Computed values

We ran r²SCAN on orthorhombic Y2BAlN4 [Pmm2] (remark: doubtful: it includes the strain energy of another functional's geometry) and found that its ΔHf is -0.9 eV/atom.